First-principles data

## cubic boron nitride in F-43m, no. 216, vanadium dopant on a B site, charge +1, spin 1/2, about D2d symmetry, nucleus: N with 3 B at 1.55 to 1.57 Å and 1 V at 1.79 Å, 1.79 Å from the atom with the most spin, mean of 4 alike
PBEsol on HSE06 geometries results
remark: not a gapped ground state in this method
¹⁴N Fermi contact hyperfine constant: -3.63 MHz
dipolar hyperfine coupling T of ¹⁴N (A∥ = A_iso + 2T): 0.75 MHz
e²Qq/h (¹⁴N): -1.29 MHz
net spin within the atom's Voronoi cell: 0.006 electrons

## wurtzite AlN in P63mc, Ca on Al's site next to Li on Al's site, charge 0, spin 1/2, about C1 symmetry, nucleus: N with 4 Al at 1.88 to 1.90 Å, 3.49 Å from the atom with the most spin
PBEsol on HSE06 geometries results
¹⁴N Fermi contact hyperfine constant: 4.77 MHz
dipolar hyperfine coupling T of ¹⁴N (A∥ = A_iso + 2T): 1.89 MHz
e²Qq/h (¹⁴N): 0.13 MHz
net spin within the atom's Voronoi cell: 0.035 electrons

## beta-silicon nitride, Hg dopant on a Si site (Hg_{Si}), charge +1, spin 3/2, about C1 symmetry, nucleus: N with 2 Si at 1.74 Å and 1 Hg at 2.13 Å, with the most spin
r2SCAN on HSE06 geometries results
remark: the ground state is unsure; in a test radical the isotropic part was over 25% off the all-electron value
¹⁴N Fermi contact hyperfine constant: 18.6 MHz
dipolar hyperfine coupling T of ¹⁴N (A∥ = A_iso + 2T): 10.4 MHz

## gallium nitride, Sc-N pair (Sc_{Ga}–N_{i}), charge +1, spin 1, about Cs symmetry, nucleus: N with 4 Ga at 1.90 to 1.96 Å, 2.82 Å from the atom with the most spin, mean of 2 alike
r2SCAN on HSE06 geometries results
remark: in a test radical the isotropic part was over 25% off the all-electron value
¹⁴N Fermi contact hyperfine constant: 4.11 MHz
dipolar hyperfine coupling T of ¹⁴N (A∥ = A_iso + 2T): 0.99 MHz